Formula; Symmetry; expt.; Theory; Result
Sn₇Rh₂Sr₃; Cmmm, orthorhombic; -; r2SCAN; "real part of the dielectric function at 633 nm -3.4; imaginary part of the dielectric function at 633 nm 12"
Cu₅Pd₅Sr₂; Pmmm, orthorhombic; -; r2SCAN; "Sr 4d contribution to N(EF) in states per eV per Sr atom 0.22; Pd 4d contribution to N(EF) in states per eV per Pd atom 0.20; Cu 3d contribution to N(EF) in states per eV per Cu atom 0.083"
Y2Cu3AuAl4; P-4m2; -; r2SCAN; density of states at the Fermi level 0.43 per eV per atom
Co₃Mg₃Si₈; F4̄3m, cubic; -; r2SCAN; "elastic constant C11 238 GPa; elastic constant C12 68.1 GPa; elastic constant C44 62.0 GPa"
RhPt₂ZnO₆; Cmmm, orthorhombic; -; r2SCAN; "shortest Rh–O distance 1.95 Å; shortest Pt–O distance 2.01 Å; shortest Zn–O distance 2.16 Å"
Y₂CoS₂O₁₄Te₂; P1̄, triclinic; -; r2SCAN+U; mean atomic volume 14 Å^3/atom
Ni3(AsO4)2; Cmce; Ni3(AsO4)2 (monoclinic, P21/c): density = 5.37 g/cm³; r2SCAN+U; "modulus of rigidity (G) 76.4 GPa; E 196 GPa; Poisson's coefficient ν 0.28; density 5.52 g/cm3; bulk modulus of elasticity 151 GPa; elastic anisotropy index Aᵁ 0.04"
Ag2Mg2SeO6; C2/m; -; HSE06; calculated energy band gap 2.4 eV
IrRh₄Mg; C2/m, monoclinic; -; r2SCAN; "Rh 4d orbital occupancy per atom 8.3; centre of gravity of the occupied Rh 4d states with respect to the Fermi energy -2.79 eV; Ir 5d orbital occupancy per atom 7.8; centre of gravity of the occupied Ir 5d states with respect to the Fermi energy -3.53 eV"
Ti₄O₇ (tetratitanium heptaoxide); P1, triclinic; -; r2SCAN+U; "⟨q_Bader⟩(Ti) 2.23 e; ⟨q_Bader⟩(O) -1.27 e"
Co₂TlRbBr₈; P1̄, triclinic; -; r2SCAN+U+rVV10; mean atomic volume 33 Å^3/atom
PuPaO₄; R3̄m, rhombohedral; -; r2SCAN+U; "shortest Pa–O distance 2.18 Å; shortest Pu–O distance 2.44 Å"
Zr5PdZn4; P4/mmm; -; r2SCAN; "Zr 4d orbital occupancy per atom 3.4; centre of gravity of the occupied Zr 4d states with respect to the Fermi energy -1.92 eV; Pd 4d orbital occupancy per atom 9.2; centre of gravity of the occupied Pd 4d states with respect to the Fermi energy -3.84 eV; Zn 3d orbital occupancy per atom 9.9; centre of gravity of the occupied Zn 3d states with respect to the Fermi energy -7.39 eV"
Li4Ni3Mn(PO4)4; Pm; -; r2SCAN+U; mean atomic volume 10 Å^3/atom
Ni₂UBaAs₂; P3̄m1, trigonal; -; r2SCAN; mean atomic volume 21 Å^3/atom
Ba2CuPaS5; Cmc21; -; r2SCAN+rVV10; energy separation ΔE to the next valence band 0.11 eV